HSE06 predicts that MgCa₂AsN in P4/mmm, No. 123 has a volume of 19.2 Å³ per atom. MS2 gives Pt₂SnS₂Se₄ in P3m1, No. 156 (remark: doubtful: so small a gap may close between the k-points) a theoretical E_g of 0.09 eV.